Within HISS, a near-interface V_Si at SiO2/4H-SiC(1-100) (in 4H-SiC at 1.0 Å from interface 1, a (3C, 1O)-coordinated site) (remark: one site in one model; one charge is only metastable; the defect moves or rebonds away from this site; includes a wider rearrangement of the stack; its rebonding leaves an atom further out short of a bond; not converged with the cell's size; the same calculation in HSE06 missed its lab check) is found to have a transition level above valence band of 4H-SiC (-1/-2) of 4.21 eV. Within TASK, C_Si near the 4H-SiC(0001)/Al2O3 interface (interface 2: Al2O3 on C-face 4H-SiC(000-1), depth in SiC: 0.6 Å, nearest neighbors of site: 4 C) (remark: one site in one model; includes a wider rearrangement of the stack; not converged with the cell's size; the same calculation in HSE06 missed its lab check) is found to have a transition level above valence band of 4H-SiC (-1/-2) of 2.70 eV.